compound; symmetry; functional; density of electronic states g(E) within roughly 0.4 eV on either side of the Fermi level [states/eV per atom]
Sr2Pd4AuGa3; P-4m2; r²SCAN; 0.437